Relaxed structures from a DFT study of the reaction SnH4(g) → SnH3* + H* (dissociative adsorption; SnH3 goes to the Sn atom and H to the Ge atom) at the two atoms of one dimer (bare Ge and bare Sn) on otherwise H-covered Ge(001)-2×1

They can include metastable forms and reference structures, such as a clean host or a free molecule. Learned potentials proposed many of the starting structures, and made any amorphous part.

A slab (Ge111H50Sn2), relaxed in r2SCAN+rVV10 with the first 64 atoms held:
163
Lattice="16.001 0 0 0 16.001 0 0 0 25" pbc="T T F"
H 2 0.829 6
H 6 0.829 6
H 10.001 0.829 6
H 14.001 0.829 6
H 2 3.171 6
H 6 3.171 6
H 10.001 3.171 6
H 14.001 3.171 6
H 2 4.829 6
H 6 4.829 6
H 10.001 4.829 6
H 14.001 4.829 6
H 2 7.171 6
H 6 7.171 6
H 10.001 7.171 6
H 14.001 7.171 6
H 2 8.83 6
H 6 8.83 6
H 10.001 8.83 6
H 14.001 8.83 6
H 2 11.172 6
H 6 11.172 6
H 10.001 11.172 6
H 14.001 11.172 6
H 2 12.83 6
H 6 12.83 6
H 10.001 12.83 6
H 14.001 12.83 6
H 2 15.172 6
H 6 15.172 6
H 10.001 15.172 6
H 14.001 15.172 6
Ge 2 2 7
Ge 6 2 7
Ge 10.001 2 7
Ge 14.001 2 7
Ge 2 6 7
Ge 6 6 7
Ge 10.001 6 7
Ge 14.001 6 7
Ge 2 10.001 7
Ge 6 10.001 7
Ge 10.001 10.001 7
Ge 14.001 10.001 7
Ge 2 14.001 7
Ge 6 14.001 7
Ge 10.001 14.001 7
Ge 14.001 14.001 7
Ge 0 2 8.414
Ge 4 2 8.414
Ge 8.001 2 8.414
Ge 12.001 2 8.414
Ge 0 6 8.414
Ge 4 6 8.414
Ge 8.001 6 8.414
Ge 12.001 6 8.414
Ge 0 10.001 8.414
Ge 4 10.001 8.414
Ge 8.001 10.001 8.414
Ge 12.001 10.001 8.414
Ge 0 14.001 8.414
Ge 4 14.001 8.414
Ge 8.001 14.001 8.414
Ge 12.001 14.001 8.414
Ge 4.031 0 9.822
Ge 7.968 0 9.82
Ge 12.036 -0.001 9.819
Ge 15.971 0 9.82
Ge 4.029 4 9.82
Ge 7.976 4.003 9.827
Ge 12.032 4.002 9.825
Ge 15.967 4 9.821
Ge 4.027 8 9.82
Ge 7.977 8 9.824
Ge 12.039 8 9.825
Ge 15.962 8 9.824
Ge 4.026 12.002 9.819
Ge 7.975 11.998 9.827
Ge 12.029 11.999 9.827
Ge 15.965 12.002 9.821
Ge 2 0.001 11.149
Ge 1.999 4.001 11.148
Ge 1.996 8.001 11.147
Ge 1.996 12.003 11.146
Ge 10.001 15.998 11.139
Ge 10.005 4.009 11.166
Ge 10.008 7.998 11.154
Ge 10.002 11.989 11.17
Ge 6 0 11.318
Ge 14.005 -0.001 11.316
Ge 5.998 3.995 11.313
Ge 14.002 4.003 11.32
Ge 6 8 11.31
Ge 14.002 8 11.334
Ge 5.996 12.011 11.31
Ge 14 11.998 11.32
Ge 1.999 2.002 12.513
Ge 10.007 1.992 12.504
Ge 1.995 6.001 12.511
Ge 10.049 6.016 12.542
Ge 1.991 10.003 12.508
Ge 10.046 9.977 12.546
Ge 1.997 14.002 12.512
Ge 10.002 14.005 12.51
Ge 6 1.999 12.779
Ge 14.001 1.998 12.775
Ge 5.987 6 12.768
Ge 13.979 5.991 12.792
Ge 5.979 10.005 12.759
Ge 13.976 10.009 12.791
Ge 6 14.003 12.783
Ge 13.998 14.003 12.776
Ge 8.108 5.975 14.05
Ge 8.091 10.04 14.045
Ge 0.115 2.001 14.07
Ge 3.883 1.999 14.071
Ge 8.123 1.994 14.058
Ge 11.887 1.988 14.065
Ge 0.107 5.998 14.062
Ge 3.878 6.001 14.072
Ge 11.904 6.072 14.146
Ge 0.104 10.007 14.06
Ge 3.874 10.008 14.066
Ge 0.113 14.002 14.069
Ge 3.881 14.003 14.07
Ge 8.12 14.006 14.069
Ge 11.884 14.009 14.067
Ge 11.903 9.928 14.15
Ge 8.92 8.016 15.157
Ge 0.75 0 15.331
Ge 3.245 0.001 15.332
Ge 8.758 0.002 15.332
Ge 11.253 -0.001 15.33
Ge 0.748 4.004 15.33
Ge 3.245 3.999 15.332
Ge 8.791 3.984 15.313
Ge 11.289 4.002 15.299
Ge 0.732 8.004 15.319
Ge 3.227 8.007 15.318
Ge 0.746 12 15.328
Ge 3.242 12.006 15.331
Ge 8.783 12.011 15.325
Ge 11.281 11.996 15.303
Sn 11.557 7.997 16.019
H 8.228 3.975 16.748
H 5.914 6.206 16.658
H 7.93 8.192 16.69
H 0.217 0 16.775
H 3.783 0.001 16.775
H 8.216 0.007 16.773
H 11.785 0.001 16.774
H 0.219 4.002 16.775
H 3.786 4.005 16.775
H 11.774 3.961 16.762
H 0.211 8.003 16.768
H 3.752 8.018 16.769
H 0.214 11.999 16.772
H 3.782 11.999 16.773
H 8.223 11.988 16.76
H 11.773 12.038 16.763
Sn 6.927 7.088 17.698
H 8.065 6.149 18.542
H 6.104 8.196 18.695

A slab (Ge111H50Sn2), relaxed in r2SCAN+rVV10 with the first 64 atoms held:
163
Lattice="16.001 0 0 0 16.001 0 0 0 25" pbc="T T F"
H 2 0.829 6
H 6 0.829 6
H 10.001 0.829 6
H 14.001 0.829 6
H 2 3.171 6
H 6 3.171 6
H 10.001 3.171 6
H 14.001 3.171 6
H 2 4.829 6
H 6 4.829 6
H 10.001 4.829 6
H 14.001 4.829 6
H 2 7.171 6
H 6 7.171 6
H 10.001 7.171 6
H 14.001 7.171 6
H 2 8.83 6
H 6 8.83 6
H 10.001 8.83 6
H 14.001 8.83 6
H 2 11.172 6
H 6 11.172 6
H 10.001 11.172 6
H 14.001 11.172 6
H 2 12.83 6
H 6 12.83 6
H 10.001 12.83 6
H 14.001 12.83 6
H 2 15.172 6
H 6 15.172 6
H 10.001 15.172 6
H 14.001 15.172 6
Ge 2 2 7
Ge 6 2 7
Ge 10.001 2 7
Ge 14.001 2 7
Ge 2 6 7
Ge 6 6 7
Ge 10.001 6 7
Ge 14.001 6 7
Ge 2 10.001 7
Ge 6 10.001 7
Ge 10.001 10.001 7
Ge 14.001 10.001 7
Ge 2 14.001 7
Ge 6 14.001 7
Ge 10.001 14.001 7
Ge 14.001 14.001 7
Ge 0 2 8.414
Ge 4 2 8.414
Ge 8.001 2 8.414
Ge 12.001 2 8.414
Ge 0 6 8.414
Ge 4 6 8.414
Ge 8.001 6 8.414
Ge 12.001 6 8.414
Ge 0 10.001 8.414
Ge 4 10.001 8.414
Ge 8.001 10.001 8.414
Ge 12.001 10.001 8.414
Ge 0 14.001 8.414
Ge 4 14.001 8.414
Ge 8.001 14.001 8.414
Ge 12.001 14.001 8.414
Ge 4.03 0 9.822
Ge 7.968 0 9.82
Ge 12.035 0 9.82
Ge 15.97 0 9.82
Ge 4.026 3.999 9.818
Ge 7.975 4.003 9.826
Ge 12.031 4.002 9.826
Ge 15.966 4 9.821
Ge 4.027 8 9.82
Ge 7.977 8.001 9.824
Ge 12.04 8.001 9.825
Ge 15.962 8.001 9.825
Ge 4.027 12.002 9.819
Ge 7.976 11.998 9.827
Ge 12.031 11.999 9.826
Ge 15.966 12.001 9.821
Ge 1.999 0 11.148
Ge 10.001 0.001 11.139
Ge 1.997 3.999 11.147
Ge 1.997 8.001 11.147
Ge 1.997 12.001 11.147
Ge 10.002 4.01 11.166
Ge 10.008 8.003 11.154
Ge 10.005 11.991 11.166
Ge 6 0.001 11.318
Ge 14.005 -0.001 11.317
Ge 5.996 3.991 11.309
Ge 14.001 4.003 11.321
Ge 6 8.001 11.308
Ge 14.002 8.001 11.335
Ge 5.996 12.009 11.309
Ge 14.001 11.996 11.322
Ge 1.998 2 12.511
Ge 10.003 1.996 12.509
Ge 1.994 6 12.509
Ge 10.048 6.021 12.542
Ge 1.996 10 12.511
Ge 10.047 9.984 12.544
Ge 1.998 14 12.511
Ge 10.006 14.007 12.506
Ge 6 1.999 12.782
Ge 13.999 1.998 12.776
Ge 5.979 5.995 12.758
Ge 13.98 5.992 12.792
Ge 5.983 10.005 12.76
Ge 13.979 10.008 12.795
Ge 5.999 14.002 12.779
Ge 13.999 14.002 12.776
Ge 8.093 5.955 14.042
Ge 8.097 10.035 14.046
Ge 0.114 2 14.069
Ge 3.881 1.998 14.069
Ge 8.12 1.996 14.068
Ge 11.885 1.99 14.066
Ge 0.109 5.999 14.063
Ge 3.876 5.996 14.067
Ge 11.904 6.068 14.145
Ge 11.902 9.929 14.15
Ge 0.11 10.002 14.064
Ge 3.879 10.002 14.07
Ge 0.115 14 14.07
Ge 3.882 14.002 14.069
Ge 8.12 14.008 14.059
Ge 11.884 14.01 14.067
Ge 8.908 7.992 15.136
Ge 0.751 0 15.33
Ge 3.246 0 15.331
Ge 11.252 0 15.33
Ge 0.749 4.002 15.328
Ge 3.244 3.997 15.33
Ge 8.787 3.988 15.326
Ge 11.285 4.002 15.302
Ge 0.745 8 15.324
Ge 3.242 7.998 15.324
Ge 0.75 11.998 15.329
Ge 3.246 12.003 15.33
Ge 8.783 12.016 15.317
Ge 11.282 11.997 15.304
Ge 8.757 15.999 15.332
Sn 11.538 7.994 16.008
H 7.753 7.867 16.565
H 8.214 12.015 16.75
H 0.218 -0.001 16.774
H 3.783 0 16.773
H 11.784 0.001 16.773
H 0.218 4.001 16.773
H 3.784 4.004 16.772
H 8.225 4.013 16.76
H 11.776 3.964 16.762
H 0.22 7.998 16.771
H 3.779 7.994 16.769
H 0.22 11.999 16.774
H 3.786 12 16.773
H 11.768 12.04 16.766
H 8.215 15.995 16.773
Sn 7.795 8.574 18.214
H 9.002 9.763 18.252
H 6.218 9.188 18.402
H 8.127 7.235 19.207

A slab (Ge111H50Sn2), relaxed in r2SCAN+rVV10 with the first 64 atoms held:
163
Lattice="16.001 0 0 0 16.001 0 0 0 25" pbc="T T F"
H 2 0.829 6
H 6 0.829 6
H 10.001 0.829 6
H 14.001 0.829 6
H 2 3.171 6
H 6 3.171 6
H 10.001 3.171 6
H 14.001 3.171 6
H 2 4.829 6
H 6 4.829 6
H 10.001 4.829 6
H 14.001 4.829 6
H 2 7.171 6
H 6 7.171 6
H 10.001 7.171 6
H 14.001 7.171 6
H 2 8.83 6
H 6 8.83 6
H 10.001 8.83 6
H 14.001 8.83 6
H 2 11.172 6
H 6 11.172 6
H 10.001 11.172 6
H 14.001 11.172 6
H 2 12.83 6
H 6 12.83 6
H 10.001 12.83 6
H 14.001 12.83 6
H 2 15.172 6
H 6 15.172 6
H 10.001 15.172 6
H 14.001 15.172 6
Ge 2 2 7
Ge 6 2 7
Ge 10.001 2 7
Ge 14.001 2 7
Ge 2 6 7
Ge 6 6 7
Ge 10.001 6 7
Ge 14.001 6 7
Ge 2 10.001 7
Ge 6 10.001 7
Ge 10.001 10.001 7
Ge 14.001 10.001 7
Ge 2 14.001 7
Ge 6 14.001 7
Ge 10.001 14.001 7
Ge 14.001 14.001 7
Ge 0 2 8.414
Ge 4 2 8.414
Ge 8.001 2 8.414
Ge 12.001 2 8.414
Ge 0 6 8.414
Ge 4 6 8.414
Ge 8.001 6 8.414
Ge 12.001 6 8.414
Ge 0 10.001 8.414
Ge 4 10.001 8.414
Ge 8.001 10.001 8.414
Ge 12.001 10.001 8.414
Ge 0 14.001 8.414
Ge 4 14.001 8.414
Ge 8.001 14.001 8.414
Ge 12.001 14.001 8.414
Ge 4.03 0 9.823
Ge 7.966 0 9.82
Ge 12.032 0 9.822
Ge 15.971 0 9.821
Ge 4.03 4 9.821
Ge 7.968 4 9.822
Ge 12.027 4.001 9.825
Ge 15.973 3.998 9.818
Ge 4.033 8 9.824
Ge 7.973 8.001 9.827
Ge 12.032 8 9.824
Ge 15.969 8.001 9.824
Ge 4.031 12.001 9.821
Ge 7.97 12 9.824
Ge 12.028 12 9.825
Ge 15.973 12.003 9.819
Ge 2 0.001 11.15
Ge 9.997 0 11.143
Ge 2 4 11.15
Ge 2.001 8.001 11.15
Ge 2.001 12.002 11.149
Ge 9.995 4.006 11.156
Ge 10.005 8 11.159
Ge 9.997 11.992 11.16
Ge 5.999 0 11.32
Ge 14.003 0 11.317
Ge 5.998 3.998 11.317
Ge 14.005 3.993 11.31
Ge 6.002 8.001 11.324
Ge 14 8.001 11.324
Ge 5.999 12.003 11.318
Ge 14.005 12.008 11.311
Ge 1.998 2.001 12.514
Ge 9.997 1.997 12.508
Ge 2 6.001 12.513
Ge 9.999 6.005 12.529
Ge 2.002 10.001 12.512
Ge 10.003 9.992 12.535
Ge 1.999 14.002 12.512
Ge 9.998 14.003 12.509
Ge 5.998 2 12.782
Ge 14.002 1.997 12.779
Ge 5.998 5.995 12.781
Ge 14.012 5.987 12.77
Ge 5.999 10.007 12.781
Ge 14.014 10.015 12.771
Ge 5.999 14.002 12.782
Ge 14.001 14.004 12.78
Ge 0.117 2.002 14.074
Ge 3.881 2.001 14.073
Ge 8.117 1.999 14.07
Ge 11.882 1.979 14.064
Ge 11.905 5.94 14.056
Ge 0.118 5.999 14.073
Ge 3.881 5.999 14.072
Ge 8.108 5.999 14.083
Ge 0.121 10.004 14.071
Ge 3.882 10.002 14.073
Ge 8.109 10.002 14.084
Ge 11.911 10.061 14.066
Ge 0.117 14.003 14.071
Ge 3.881 14.002 14.072
Ge 8.117 14.003 14.071
Ge 11.881 14.021 14.064
Ge 0.752 0.001 15.333
Ge 3.247 0 15.333
Ge 8.75 0.001 15.334
Ge 11.244 0 15.333
Ge 0.751 4.001 15.338
Ge 3.246 4.001 15.335
Ge 8.755 3.994 15.334
Ge 11.251 3.965 15.322
Ge 0.749 8.002 15.331
Ge 3.247 8.001 15.333
Ge 0.752 12.003 15.334
Ge 3.247 12.003 15.334
Ge 8.757 12.007 15.335
Ge 11.254 12.038 15.328
Ge 8.625 8 15.394
Sn 11.298 7.996 15.555
H 0.216 -0.001 16.775
H 3.782 0 16.776
H 8.214 0 16.776
H 11.786 0 16.772
H 0.211 4.006 16.779
H 3.784 4.002 16.777
H 8.228 3.987 16.78
H 11.793 3.987 16.763
H 0.205 8.001 16.771
H 3.78 8.001 16.776
H 7.95 8 16.777
H 0.213 12.001 16.775
H 3.783 12.004 16.777
H 8.227 12.013 16.78
H 11.794 12.024 16.769
H 13.753 6.73 18.062
Sn 12.487 7.886 18.078
H 13.144 9.408 18.499
H 11.356 7.433 19.278

A slab (Ge111H50Sn2), relaxed in r2SCAN+rVV10 with the first 64 atoms held:
163
Lattice="16.001 0 0 0 16.001 0 0 0 25" pbc="T T F"
H 2 0.829 6
H 6 0.829 6
H 10.001 0.829 6
H 14.001 0.829 6
H 2 3.171 6
H 6 3.171 6
H 10.001 3.171 6
H 14.001 3.171 6
H 2 4.829 6
H 6 4.829 6
H 10.001 4.829 6
H 14.001 4.829 6
H 2 7.171 6
H 6 7.171 6
H 10.001 7.171 6
H 14.001 7.171 6
H 2 8.83 6
H 6 8.83 6
H 10.001 8.83 6
H 14.001 8.83 6
H 2 11.172 6
H 6 11.172 6
H 10.001 11.172 6
H 14.001 11.172 6
H 2 12.83 6
H 6 12.83 6
H 10.001 12.83 6
H 14.001 12.83 6
H 2 15.172 6
H 6 15.172 6
H 10.001 15.172 6
H 14.001 15.172 6
Ge 2 2 7
Ge 6 2 7
Ge 10.001 2 7
Ge 14.001 2 7
Ge 2 6 7
Ge 6 6 7
Ge 10.001 6 7
Ge 14.001 6 7
Ge 2 10.001 7
Ge 6 10.001 7
Ge 10.001 10.001 7
Ge 14.001 10.001 7
Ge 2 14.001 7
Ge 6 14.001 7
Ge 10.001 14.001 7
Ge 14.001 14.001 7
Ge 0 2 8.414
Ge 4 2 8.414
Ge 8.001 2 8.414
Ge 12.001 2 8.414
Ge 0 6 8.414
Ge 4 6 8.414
Ge 8.001 6 8.414
Ge 12.001 6 8.414
Ge 0 10.001 8.414
Ge 4 10.001 8.414
Ge 8.001 10.001 8.414
Ge 12.001 10.001 8.414
Ge 0 14.001 8.414
Ge 4 14.001 8.414
Ge 8.001 14.001 8.414
Ge 12.001 14.001 8.414
Ge 4.03 0 9.822
Ge 7.965 0 9.82
Ge 12.032 0 9.822
Ge 15.97 0 9.821
Ge 4.029 3.999 9.82
Ge 7.969 4.001 9.823
Ge 12.028 4.001 9.825
Ge 15.972 3.998 9.819
Ge 4.034 8 9.823
Ge 7.974 8.001 9.828
Ge 12.032 8 9.825
Ge 15.969 8.001 9.825
Ge 4.03 12.002 9.82
Ge 7.971 12 9.823
Ge 12.028 11.999 9.825
Ge 15.972 12.003 9.819
Ge 1.999 0 11.15
Ge 9.997 -0.001 11.142
Ge 1.999 4 11.149
Ge 2.001 8.001 11.149
Ge 2 12.002 11.149
Ge 9.996 4.007 11.158
Ge 10.006 8 11.161
Ge 9.998 11.991 11.161
Ge 5.998 0 11.319
Ge 14.003 0 11.317
Ge 5.997 3.997 11.315
Ge 14.005 3.994 11.312
Ge 6.002 8 11.323
Ge 13.999 8 11.326
Ge 5.998 12.004 11.315
Ge 14.005 12.006 11.313
Ge 1.998 2 12.513
Ge 9.997 1.997 12.508
Ge 2 6 12.512
Ge 10.001 6.006 12.534
Ge 2.002 10.002 12.512
Ge 10.005 9.992 12.539
Ge 1.999 14.001 12.513
Ge 9.997 14.003 12.508
Ge 5.997 2 12.781
Ge 14.001 1.997 12.78
Ge 5.997 5.993 12.777
Ge 14.011 5.987 12.775
Ge 5.998 10.009 12.776
Ge 14.012 10.013 12.776
Ge 5.998 14.002 12.78
Ge 14.001 14.003 12.78
Ge 0.116 2.001 14.073
Ge 3.881 2 14.072
Ge 8.116 1.998 14.069
Ge 11.88 1.979 14.064
Ge 11.905 5.941 14.068
Ge 0.12 5.999 14.073
Ge 3.883 5.998 14.07
Ge 8.104 5.996 14.08
Ge 0.122 10.003 14.072
Ge 3.884 10.003 14.07
Ge 8.105 10.003 14.081
Ge 11.91 10.06 14.076
Ge 0.117 14.002 14.073
Ge 3.881 14.001 14.072
Ge 8.116 14.003 14.069
Ge 11.88 14.021 14.063
Ge 0.752 0.001 15.334
Ge 3.247 0 15.333
Ge 8.748 0 15.333
Ge 11.243 -0.001 15.333
Ge 0.752 4 15.335
Ge 3.247 4 15.334
Ge 8.753 3.993 15.335
Ge 11.25 3.961 15.325
Ge 0.755 8.001 15.331
Ge 3.251 8.001 15.328
Ge 0.754 12.002 15.335
Ge 3.249 12.002 15.334
Ge 8.753 12.007 15.334
Ge 11.249 12.041 15.329
Ge 8.613 7.999 15.387
Sn 11.283 7.997 15.565
H 0.216 0 16.776
H 3.783 0.001 16.775
H 8.211 -0.001 16.774
H 11.785 0 16.772
H 0.214 4.001 16.777
H 3.785 4.001 16.775
H 8.223 3.986 16.779
H 11.791 3.977 16.767
H 0.227 8.004 16.775
H 3.785 8.001 16.771
H 7.928 7.998 16.765
H 0.216 11.999 16.777
H 3.786 12.002 16.775
H 8.223 12.013 16.779
H 11.787 12.034 16.77
H 13.958 7.509 18.149
Sn 12.293 7.91 18.161
H 12.102 9.43 18.923
H 11.46 6.732 19.081

A slab (Ge111H50Sn2), relaxed in r2SCAN+rVV10 with the first 64 atoms held:
163
Lattice="16.001 0 0 0 16.001 0 0 0 25" pbc="T T F"
H 2 0.829 6
H 6 0.829 6
H 10.001 0.829 6
H 14.001 0.829 6
H 2 3.171 6
H 6 3.171 6
H 10.001 3.171 6
H 14.001 3.171 6
H 2 4.829 6
H 6 4.829 6
H 10.001 4.829 6
H 14.001 4.829 6
H 2 7.171 6
H 6 7.171 6
H 10.001 7.171 6
H 14.001 7.171 6
H 2 8.83 6
H 6 8.83 6
H 10.001 8.83 6
H 14.001 8.83 6
H 2 11.172 6
H 6 11.172 6
H 10.001 11.172 6
H 14.001 11.172 6
H 2 12.83 6
H 6 12.83 6
H 10.001 12.83 6
H 14.001 12.83 6
H 2 15.172 6
H 6 15.172 6
H 10.001 15.172 6
H 14.001 15.172 6
Ge 2 2 7
Ge 6 2 7
Ge 10.001 2 7
Ge 14.001 2 7
Ge 2 6 7
Ge 6 6 7
Ge 10.001 6 7
Ge 14.001 6 7
Ge 2 10.001 7
Ge 6 10.001 7
Ge 10.001 10.001 7
Ge 14.001 10.001 7
Ge 2 14.001 7
Ge 6 14.001 7
Ge 10.001 14.001 7
Ge 14.001 14.001 7
Ge 0 2 8.414
Ge 4 2 8.414
Ge 8.001 2 8.414
Ge 12.001 2 8.414
Ge 0 6 8.414
Ge 4 6 8.414
Ge 8.001 6 8.414
Ge 12.001 6 8.414
Ge 0 10.001 8.414
Ge 4 10.001 8.414
Ge 8.001 10.001 8.414
Ge 12.001 10.001 8.414
Ge 0 14.001 8.414
Ge 4 14.001 8.414
Ge 8.001 14.001 8.414
Ge 12.001 14.001 8.414
Ge 4.03 0 9.822
Ge 7.964 0 9.819
Ge 12.031 0 9.822
Ge 15.97 0 9.821
Ge 4.03 3.999 9.82
Ge 7.97 4.001 9.823
Ge 12.029 4 9.824
Ge 15.972 3.999 9.82
Ge 4.033 8 9.822
Ge 7.974 8.001 9.828
Ge 12.034 8 9.823
Ge 15.969 8.001 9.826
Ge 4.029 12.002 9.82
Ge 7.97 12 9.823
Ge 12.029 12 9.824
Ge 15.972 12.002 9.82
Ge 1.999 0 11.149
Ge 9.995 0 11.142
Ge 2 4 11.149
Ge 2 12.001 11.149
Ge 9.999 4.006 11.157
Ge 2.002 8 11.15
Ge 10.009 8.001 11.159
Ge 9.999 11.995 11.157
Ge 5.997 0 11.318
Ge 14.002 0 11.318
Ge 5.997 3.997 11.315
Ge 14.003 3.994 11.313
Ge 6 8.001 11.321
Ge 13.998 8 11.327
Ge 5.997 12.004 11.315
Ge 14.004 12.007 11.313
Ge 1.999 2 12.513
Ge 9.995 1.997 12.508
Ge 2.004 6 12.513
Ge 10.011 6.006 12.531
Ge 2.004 10.001 12.513
Ge 10.011 9.995 12.532
Ge 1.998 14.001 12.513
Ge 9.994 14.004 12.508
Ge 5.996 1.999 12.779
Ge 14 1.998 12.781
Ge 5.996 5.994 12.776
Ge 14.01 5.987 12.777
Ge 5.995 10.007 12.776
Ge 14.01 10.014 12.777
Ge 5.996 14.002 12.78
Ge 14 14.003 12.781
Ge 0.117 2 14.073
Ge 3.881 2 14.072
Ge 8.113 2 14.069
Ge 11.878 1.978 14.063
Ge 11.907 5.933 14.079
Ge 0.121 5.996 14.07
Ge 3.884 5.999 14.075
Ge 8.109 6.006 14.065
Ge 0.121 10.005 14.07
Ge 3.884 10.002 14.076
Ge 8.108 9.997 14.066
Ge 11.907 10.068 14.08
Ge 0.116 14.001 14.073
Ge 3.881 14 14.072
Ge 8.113 14.003 14.069
Ge 11.877 14.023 14.063
Ge 0.752 0 15.333
Ge 3.247 0 15.333
Ge 8.746 0.001 15.333
Ge 11.24 0 15.333
Ge 0.754 3.999 15.335
Ge 3.25 3.999 15.336
Ge 8.745 4.001 15.328
Ge 11.241 3.955 15.33
Ge 0.747 8 15.326
Ge 3.241 8 15.332
Ge 0.754 12.002 15.335
Ge 3.249 12.001 15.337
Ge 8.744 12.001 15.328
Ge 11.241 12.046 15.331
Ge 8.583 8.001 15.407
Sn 11.255 8 15.542
H 0.216 -0.001 16.775
H 3.784 0 16.775
H 8.208 0 16.775
H 11.782 0 16.772
H 0.216 4.001 16.776
H 3.786 3.999 16.778
H 8.214 4 16.773
H 11.778 3.964 16.772
H 0.213 8 16.769
H 3.76 8 16.779
H 0.215 11.999 16.775
H 3.786 12.003 16.778
H 8.212 12.001 16.773
H 11.778 12.039 16.772
H 11.852 8 17.157
Sn 7.228 7.996 17.637
H 6.24 6.596 17.692
H 6.219 9.379 17.694
H 8.248 8.003 19.011
